{"compound": "Rb₃SeS₂", "space_group": "P-62m, no. 189", "method": "r²SCAN+rVV10", "ΔHf [eV/atom]": -1.10}